DFT results

We ran DFT (PBEsol) on PtNiGa2 in P4/mmm and found that its energy of formation is -0.45 eV/atom.
We ran r2SCAN+D4 on CsNC in Amm2, orthorhombic and found that its computed smallest direct gap is 5.671 eV.
We ran PBE+D3(BJ) on neutral antisite Te on the S sublattice (site 1 of 2) in SnSTe in P3m1, trigonal (24-atom cell, from the pure elements) and found that its defect formation energy is 0.57 eV.
We ran DFT (PBEsol) on the NiAg (11-20) surface in P-6m2, hexagonal (5.4 Å film) (remark: doubtful) and found that its density of states within about 0.2 eV of the Fermi level is 1.252 states/eV per atom and its largest spin moment on one atom is 0.505 μB.
We ran AM05 on NaBiSSe in R3m, rhombohedral (remark: without LO-TO splitting) and found that its top optical phonon is 223 cm-1.
We ran PET-OMat-S (machine-learned potential) on the (11-20) surface of CdZnSeTe in R3m (8.6 Å film) and found that its surface energy is 0.23 J/m2.
When calcite-type indium(III) borate in R-3c, rhombohedral is calculated with PBE0, the computed widest gap near the Fermi level is 5.472 eV and the computed gap between filled and empty levels is 5.472 eV. Experimentally, it has a band gap of 5.3 eV (calcite type, powder).
We ran hybrid DFT (HSE06) on a neutral S vacancy (site 5 of 5) in a sheet of W3S5Se (27-atom cell) (remark: doubtful) and found that its electron affinity is 4.00 eV.